Q: What does mBEEF give for rhombohedral GaMn3Hf2 (#166) (-0.5% biaxial strain in the (0001) plane)?
A: The DOS near E_F (about ±0.2 eV) is 0.804 states/eV per atom, the strain energy is 1.152 meV atom⁻¹ and the average of the two in-plane principal stresses (tension taken as positive) is -2.114 GPa.